Simulation summary

formula	space group	case	functional	remark	calculated band gap E_g [eV]
Co3Fe2	R-3m, no. 166	(0001) slab, 10.1 Å thick film	optPBE-vdW	not the ground state	0.00
Ni2Mn	-	(001)-cut slab, thickness ≈ 11 Å, indexed as {100} in the underlying cubic cell, Pd substituted for the outermost Mn	DFT-HSE06	-	0.00
GaRu2V2	Cmcm, no. 63	-	DFT-HSE06	-	0.00
AgCaF3	R3c, no. 161	(11-20) slab, 5.9 Å thick film	HISS	-	5.27
ZnW2Ti3	-	(110)-cut slab, thickness t ≈ 9 Å	HSEsol	-	0.00
Ga4Pd2Sc3	P-6, no. 174	-	MS-PBEl	-	0.00
HgAgSI	P2_12_12_1, no. 19	(010) slab, 3.8 Å thick film	DFT-r2SCAN	-	2.37
Al3Ti	-	(111)-cut slab, about 11 Å thick, with cobalt in place of the outermost aluminum	DFT-PBEsol	-	0.00